Zr₄ZnIn (space group No. 12) by r2SCAN+SOC => density of states within about 0.2 eV of the Fermi energy 0.817 states/eV per atom
GaAlSe3 (space group R3c) by LDA (remark: doubtful: the gap is so narrow that the bands may be crossed or inverted) => computed electronic band gap 0.09 eV
Sc₄Rh₃Cu (space group No. 123) by r²SCAN => a 3.182 Å, unit-cell parameter c 13.19 Å, mass per unit volume 6.867 g cm⁻³, ⟨dNN⟩ 2.781 Å, separation of the closest pair of atoms 2.773 Å
fergusonite lanthanum orthoniobate, substitutional vanadium on the niobium site, on 1 of 4 sublattice sites by GGA-PBEsol => a 7.530 Å, lattice constant b 11.58 Å, unit-cell parameter c 5.321 Å, average bond length at the dopant site (4 nearest neighbors) 1.730 Å, ΔV_atom/V_atom -0.696 %
YCu₃Ga₂ (space group No. 194), (10-10) facet, 3.5 Å thick film by HISS (remark: doubtful) => E_vac − EF 4.04 eV
ordered Hg₀.₇₅Zn₀.₂₅Se (space group No. 121), substitutional aluminum on the mercury site (site 2 of 2), on 1 of 12 sublattice sites by PET-OMat-S (machine-learned potential) => energy of substitution -1.37 eV
IrAl₂ (space group No. 63), (0 0 1) facet, 12.4 Å thick film by r²SCAN => E_vac − EF 4.19 eV
Nb₅Ru₆Pt (space group No. 71) by GGA-PBEsol (remark: without LO-TO splitting) => top zone-centre optical mode 243 cm⁻¹
Si₅C (space group No. 115) by GFN1-xTB (tight binding) => density of states within about 0.4 eV of the Fermi energy 0.055 states/eV per atom
Ba₆Mg₂In (space group No. 69) by PET-MAD-S 1.6 (machine-learned potential) => bulk modulus B0 13 GPa
In5GaP2As4 (space group P3m1), neutral Ga-on-In antisite (site 2 of 5), 36-atom cell, from the pure elements by GGA-PBEsol => E_form -0.28 eV
Fe2Ir (space group C2/m), (001) surface, 11.7 Å film by r2SCAN+rVV10 => net spin moment 2.30 μ_B/atom